DFT results

| formula | space group | theory | computed band-gap energy [eV] |
|---|---|---|---|
| tetragonal ordered Cd0.25Zn0.75Te | P-4m2 | HSE | 1.99 |
| cubic AgLiO | F-43m | r²SCAN | 0.00 |